* Ru(CH$_2$C(CH)CH$_2$)* → Ru* + CH$_2$C(CH)CH$_2$* on Ru(0001): RPBE//rev-vdW-DF2 activation barrier from the adsorbed reactant 0.73 eV
* NiF$_2$(a) → NiF(a) + F(a) on NiSi(111)-Ni/Si: harmonic transition-state theory on r²SCAN+rVV10//rev-vdW-DF2 (remark: the same calculation in rev-vdW-DF2 missed its lab check on barriers; a bond is so stretched that an adsorbate may be little more than its pieces; the saddle has no imaginary mode on a rigid slab; the surface itself rearranges; the barrier may be too low, as DFT didn't follow the whole path) log10 of the backward rate constant in s⁻¹ (300 °C, per site at unit coverages) 0.4
* amorphous SiO2 with 4.1 OH per nm², reaction C5H13O2Si* + H2 → C5H14O2Si + H* at a full inhibitor layer of trimethoxy(propyl)silane (bound by Si(nPr)(OMe)3 + H* → SiC5H13O2* + CH4O; 2.8 per nm²), 1.45 nm² cell: HSE06-D3(BJ)//r²SCAN+rVV10 (remark: r2SCAN+rVV10 missed its lab check on layers' densities and losses; one patch of a glass that a learned potential made; the slab has a lower form) transition-state energy (relative to the separated reactants) 2.55 eV, largest barrier from a minimum on the path itself 2.53 eV, reaction energy (from the separated reactants to the adsorbed products) 1.53 eV, reaction energy (from the separated reactants to the separated products) 1.99 eV, desorption energy of the gaseous product 0.46 eV
* α-Al2O3 (R-3c), Ca on Al's site, net spin 3 μB at charge +2 and 2 μB at charge +1: HISS (remark: the spin is unsure; such barriers missed their lab check, and real ones can be far lower) classical capture barrier from the configuration-coordinate curves (hole capture at charge +1) 0.13 eV
* otherwise clean Si(001)-2×1, with its top layer of Ge, reaction SiHCl* → SiH* + Cl* (decomposition of an adsorbed fragment; the group's Cl moves to a surface Ge atom that is three or more bonds from its site) bridging neighbouring atoms of two dimers in one row (Ge and Ge), 2.36 nm² cell: r²SCAN+rVV10 zero-point correction to the activation barrier (from the start of the path) -0.04 eV
* MoBr on the (110) surface of molybdenum: rev-vdW-DF2 (remark: this method missed its lab check; some starts fell apart, so it may be short-lived) formation energy (against Mo(s), HBr(g) and H2(g)) -0.94 eV
* Ca-Hf co-doped h-BN-like AlN (25% Ca, 25% Hf of cation sites), constrained to be planar, stress-free, one quasi-random Al24Ca12Hf12N48 cell: DFT-PBEsol (remark: not checked against measurements) energy relative to the wurtzite phase 68.8 meV per formula unit
* monoclinic HZO (#7), $\mathrm{C_{O}}$-$\mathrm{Vac_{O}}$ associate, polar orthorhombic phase, Hf and Zr in alternate (001) planes, charge +1, spin 1/2, on the O site with 2 Hf and 2 Zr at a mean 2.19 Å and the O site with 2 Hf and 2 Zr at a mean 2.19 Å, about C1 symmetry, nucleus: C with 2 Hf at 2.15 to 2.19 Å and 2 Zr at 2.32 to 2.45 Å, part of the defect and with the most spin: DFT-HSE06 (remark: this charge is never the stable one) principal ¹³C hyperfine value (smallest in size) -18.5 MHz, principal ¹³C hyperfine value (middle in size) -20.2 MHz, principal ¹³C hyperfine value (largest in size) 152 MHz, core-polarization part of the isotropic ¹³C hyperfine coupling -67.8 MHz
* monoclinic zirconium tetrachloride (#13): RPBE//rev-vdW-DF2 (remark: not checked against measurements; has imaginary modes) formation energy -1.76 eV/atom [measured: formation enthalpy -230 kcal/mol (298 K)]
* TiN(111) covered by 2/3 ML O + 1/3 ML OH, both on the N sites that continue the bulk lattice, F atom (bonded to Ti of the surface; accepting an H bond from O) of reacted ClF3 (split into Cl (on Ti), 2 × F (on Ti) and HF (with H from the slab, with no bond to the surface)), coverage 1.08 per nm²: PBEsol ΔSCF on r²SCAN+rVV10 geometries (remark: not checked against measurements; an idealized termination; other products may be lower) core-level F 1s binding-energy shift (relative to F bonded to Cl in gaseous ClF3, the mean over its unlike such atoms, after adding the adsorbate-free surface's work function) -5.10 eV
* hydroxylated m-ZrO$_2$(001) with 7.5 bridging OH groups per nm², reaction O-H* + AlMe2(OiPr) → O-AlMe(OiPr)* + CH4 (first ligand exchange), 1.07 nm² cell: transition-state theory on RPBE//r²SCAN+rVV10 (remark: r2SCAN+rVV10 missed its lab check on barriers) log10 of the rate constant of crossing the barrier in s⁻¹ (from the adsorbed state, 100 °C) 5.7, log10 of the rate constant of crossing the barrier in s⁻¹ (from the adsorbed state, 200 °C) 7.2, log10 of the rate constant of crossing the barrier in s⁻¹ (from the adsorbed state, 300 °C) 8.2, log10 of the rate constant of crossing the barrier in s⁻¹ (from the adsorbed state, 400 °C) 8.8
* Cu2O(100) with 5.6 bridging OH per nm² (a model of copper's native oxide), reaction [C4H10O3P]* + Ru(tmm)(CO)3 → [C4H10O3P]Ru(tmm)(CO)2* + CO (Ru(tmm)(CO)3 = tricarbonyl(trimethylenemethane)ruthenium) at a full inhibitor layer of butylphosphonic acid (bound by BuPO3H2 + OH* → PC4H10O3* + H2O; 5.6 per nm²), 1.43 nm² cell, gas at 10 Pa: transition-state theory on rev-vdW-DF2//r²SCAN+rVV10 (remark: not checked against measurements; from a constrained structure, not a true saddle; with estimated vibrations) Arrhenius activation energy of the reaction from the adsorbed state (250 °C) 7.06 eV, log10 of the rate constant of the reaction from the adsorbed state in s⁻¹ (250 °C) -55.1, log10 of the reaction probability per collision (250 °C) -70.7
* amorphous InGaZnO_x (In/Ga/Zn molar ratio 4/1/1), O atom (bonded to 2 In, 1 Ga and 1 Zn at 1.85 to 2.43 Å), defect-free, quenched sample 3: HSE06 on r²SCAN geometries (remark: such values missed their lab check; a learned potential made the glass) quadrupole coupling C_Q of ¹⁷O 3.61 MHz
* gas-phase reaction Mg(OMe)2 + NH3 → Mg(NH2)(OMe) + MeOH: PBE0-D3(BJ) (remark: not checked against measurements) reaction enthalpy at 298 K 56.7 kJ/mol, reaction entropy at 298 K and 1 bar 16 J/(mol K)
* S on Sn's site in free-standing monolayer SnS (puckered): DFT-HSE06 (remark: the same atoms are lower as another defect; one charge is never the lowest in HSE06 (negative U); an unsure charge correction; such values missed their lab check) transition level above valence band (-1/-2) 1.03 eV, transition level below conduction band (-1/-2) 1.20 eV, transition level relative to the vacuum level (-1/-2) -4.18 eV
* anatase TiO$_2$ supercell of 8 formula units with 2 Y and 1 W substituting for Ti, lowest arrangement found, stress-free, space group P1, the ideal anatase cell's axes a ≤ b: r²SCAN+rVV10 (remark: not checked against measurements; the anatase cell is partly reconstructed; from finite fields, so perhaps 2-3% low) optical permittivity along a 4.95, optical permittivity along b 5.13, optical permittivity along c 4.60